Simulation summary

TaCu5 (No. 123)
functional: HSE06
E_form: 0.10 eV per atom

InAl4P5 (I-4)
functional: HSE06
calculated minimum direct band gap: 2.812 eV

ordered Cd0.4Hg0.6S0.2Te0.8 (No. 160)
functional: PBEsol
lowest zone-center optical phonon frequency (negative if imaginary): 16.98 cm-1

SrYPt2Zn (No. 22)
functional: r2SCAN+SOC
density of states within about 0.4 eV of the Fermi energy: 0.491 states/eV per atom

MgY2SiO6 (No. 87), in the MgLa2SiO6 lattice
functional: HSE06
calculated minimum direct band gap: 5.263 eV

FeRu3Al4 (No. 123), in the FeNi3Al4 lattice
functional: PBEsol
remark: without LO-TO splitting
ω_max(Γ): 396 cm-1

ordered Mg0.5Cd0.5Sc4Zr (No. 139)
functional: PET-MAD-S 1.6 (machine-learned potential)
VRH shear modulus G: 25.92 GPa
Young's modulus (Voigt–Reuss–Hill average): 66.47 GPa
maximum phonon frequency at Γ (simulation cell): 258.3 cm-1
enthalpy of mixing ΔH_mix from the P4/mmm end members MgSc4Zr and CdSc4Zr: -7.182 meV per atom
VRH Poisson's ratio: 0.282
polycrystalline longitudinal sound velocity: 4.667 km/s

BaInBi (No. 156)
functional: AK13
directionally averaged hole effective mass (harmonic mean): 0.257 m_0

Mg2SnSiN4 (I-42m), -4.5% uniaxial strain along [100], other dimensions held
functional: PET-OMat-S+D3(BJ) (machine-learned potential)
E(ε) − E(0): 15.82 meV per atom
uniaxial tensile stress (negative in compression): -9.381 GPa

MoN2F4 (No. 2), under 1 GPa pressure
functional: r2SCAN+rVV10
max. atomic spin moment ms: 1.199 μB

ordered MoS1.75Te0.25 (No. 160)
functional: GFN1-xTB (tight binding)
lowest zone-center optical phonon frequency (negative if imaginary): -117.4 cm-1

In7P5As2 (R3m)
functional: SevenNet-l3i5+D3(BJ) (machine-learned potential)
elastic tensor component C44: 28.26 GPa
VRH Poisson's ratio: 0.289
estimated Vickers hardness (empirical correlation): 4.784 GPa
polycrystalline longitudinal sound velocity: 4.634 km/s
polycrystalline shear wave velocity: 2.523 km/s
elastic Debye temperature θD: 281.3 K

H2SeCl (P1)
functional: r2SCAN+D3(BJ)
calculated E_gap: 3.22 eV

MgTiTeO6 (No. 149)
functional: PBEsol+SOC
remark: doubtful
directionally averaged hole effective mass (harmonic mean): 2.404 m_0

Ga3N2Sb (No. 8)
functional: PBEsol
E_form: -0.13 eV per atom

ordered BeZn2S2.5Se0.5 (No. 156)
functional: r2SCAN
density ρ: 3.907 g/cm³
average nearest-neighbor distance ⟨dNN⟩: 2.232 Å
unit cell dimension a: 3.721 Å
unit-cell parameter c: 18.39 Å
mean bond length between the Be site and its 4 nearest neighbours: 2.203 Å